First-principles data

Compound  Space group  Case  Method  Calculated smallest direct gap [eV]
zirconium orthosilicate  No. 119  at the lattice parameters of ZrTiO4  GGA-PBEsol  3.358